Calculated properties

Task: estimate the r2SCAN molecular dynamics result for the recoil ejection of Cl from the surface of initially bare cubic TaN(100), then modified (added Cl: 5.2 per nm²) (kick along the outward normal to the Cl atom, which has 1 Cl-Ta bond to the surface and is outermost, 0.77 nm² cell at 0 K, one trajectory after a recoil of 4.47 eV).
Answer: force pulling the Cl back (at 10.61 fs) 2.46 eV/Å, force pulling the Cl back (at 23.85 fs) 2.07 eV/Å, force pulling the Cl back (at 40.07 fs) 1.28 eV/Å, force pulling the Cl back (at 59.72 fs) 0.68 eV/Å and force pulling the Cl back (at 82.17 fs) 0.31 eV/Å